First-principles data

the aqueous cleavage of the Si-Si bond of SiH(SiH3)2-SiH3 (a cluster model of silicon) by OH⁻, no further explicit waters, etchant at 1 mol/L, associative path; LC-ωPBE-D3(BJ)/SMD//B3LYP-D4 (remark: this method missed its lab check; the change with temperature is unreliable; with so few waters the barrier may be far off); log10 of the Eyring rate constant per bond (s⁻¹) at 80 °C and 1 M etchant 6.6